First-principles data

Crystal; Space group; Method; Remark; Formation energy [eV per atom]
Fe2Al3 intermetallic; I4/mmm, #139; LDA; doubtful: it includes the strain energy of another functional's geometry; -0.4
Pb8Bi4I3Br; R-3m, #166; PET-MAD-S 1.6 (machine-learned potential); -; -0.4
Sc3PtGa2Al3; P-62m; r²SCAN; -; -0.9
tantalum palladium antimonide (TaPd9Sb2); P4/mmm, #123; PET-OMat-S (machine-learned potential); -; -0.4
zinc indium selenide (ZnIn2Se4); P3m1, #156; r2SCAN+D3(BJ); -; -0.7
vanadium aluminum carbide (V3Al2C); P4_132, #213; optB86b-vdW; doubtful: it includes the strain energy of another functional's geometry; -0.4
SrScIn intermetallic; P4/nmm, #129; LDA; doubtful: it includes the strain energy of another functional's geometry; -0.4
LaY5Bi6 intermetallic; C2/m, #12; PET-OMAD-S (machine-learned potential); -; -0.9
copper oxide (Cu2O3); Fdd2, #43; HSE; -; -0.3
La2STe2; Cmc2_1, #36; rev-vdW-DF2; doubtful: it includes the strain energy of another functional's geometry; -1.8
strontium aluminum hydride (SrAl2H2); P-3m1, #164; OFR2; doubtful: it includes the strain energy of another functional's geometry; -0.4
H2HgNCl; Pmma, #51; LDA; doubtful: it includes the strain energy of another functional's geometry; -0.6
TiNb2Ni3Cu3Al3; Imm2; MACE-MPA-0 (machine-learned potential); -; -0.3
Co2Pt4AuCu; P4mm; SCAN+rVV10; doubtful: it includes the strain energy of another functional's geometry; -0.1
Cr12Co3Ru intermetallic; Fm-3, #202; r²SCAN; -; 0.3
Mo2SiGe3; Cm; LDA; doubtful: it includes the strain energy of another functional's geometry; -0.2
Nb6Zn2Mg3In intermetallic; I4mm, #107; GGA-PBEsol; -; 0.1
Pd4Pt4Si3Ge; I4mm; MACE-MPA-0 (machine-learned potential); -; -0.6
barium silver antimonide (BaAg4Sb2); P4_2/mnm, #136; GGA-PBEsol; -; -0.3
Sn2PbGe2STe4; P1; GGA-PBEsol; -; -0.2
Ta2V2Cr3W5Mo4; I-42m, #121; r²SCAN; doubtful: the reference from which the result counts may be unsound; 0.0
Ga2Sc3AlN4P2; Cm, #8; r²SCAN; -; -1.0
PdAl3 intermetallic; Pnma, #62; LDA; doubtful: it includes the strain energy of another functional's geometry; -0.5
Sn2Si7C; R3m, #160; GGA-PBEsol; -; 0.2